PBEsol ΔSCF on r²SCAN+rVV10 geometries predicts that a C atom (bonded to H and 2 C, and to Rh of the surface; one of 2 alike) of intact adsorbed thiophene on bare Rh(111) (coverage 1.01 per nm²) (remark: not checked against measurements; at best metastable, as a reacted form is lower) has a core-level C 1s binding-energy shift (relative to C bonded to H and 2 C in gaseous thiophene, after adding the adsorbate-free surface's work function) of -0.64 eV. PBEsol ΔSCF on r²SCAN+rVV10 geometries predicts that a C atom (in C4H10Ga; bonded to 3 H and C; one of 2 alike) of the adsorbed product of the step O-H* + GaEt3 → O-GaEt2* + C2H6 on hydroxylated wurtzite ZnO(0001) (5.6 bridging OH/nm²) (areal coverage of 0.92 per square nanometer) (remark: not checked against measurements; the slab has an unscreened polarization field; the product may have lower forms) has a ΔE_B(C 1s) relative to C bound to 3 H and C in the free Ga(C2H5)3 molecule of -2.35 eV.